Al₂Cu₃Ag₃ [R3̄m, no. 166] / EAM (force field) / volume per atom: 15.3 Å³/atom